First-principles data

Ba3Sb2O [Pbam], N on O's site | r2SCAN+rVV10 with HSE06 band edges | lower bound on the Huang–Rhys factor S for electron capture in charge state 0 12.4
Y6PtGe2Se3 [C2/m] | r2SCAN+rVV10 | electronic density of states at the Fermi level N(E_F) 0.35 per eV per atom | unenhanced Sommerfeld coefficient γ 9.8 mJ/(mol K²)
hexagonal Y3Mg3PdAu2 [P-62m] | r2SCAN meta-GGA | EFG tensor eigenvalue V_zz for Au 15.7 ×10²¹ V/m² | η_Q(Au) 0.00
platinum diselenide (0001) [P-3m1]/4H silicon carbide (0001)A | r2SCAN+rVV10 (remark: this method failed a lab check: work of separation) | work of separation W_sep 1.12 J m⁻²
orthorhombic BaSi6ON8 [Imm2] | r2SCAN meta-GGA (remark: signs depend on the cell's orientation) | bare electronic contribution to r51 0.12 pm/V | bare electronic contribution to r13 0.12 pm/V
tetragonal V4MoMn5 [P4/mmm] | r2SCAN meta-GGA (remark: may be wrong, to judge by measurements) | spin-wave stiffness constant D 6480 meV Å² | exchange stiffness constant 50 pJ/m
orthorhombic SrAu2Zn5 [Immm] | r2SCAN meta-GGA | magnitude of C_Q(Au) 175 MHz | highest-frequency Au NQR line 91.8 MHz
NiMn2O6 [P-31m] | HSE06 hybrid DFT | magnitude of the largest Mn magnetic moment within atomic spheres 2.69 Bohr magnetons | magnitude of the largest Ni magnetic moment within atomic spheres 1.82 Bohr magnetons | magnitude of the largest O magnetic moment within atomic spheres 0.44 Bohr magnetons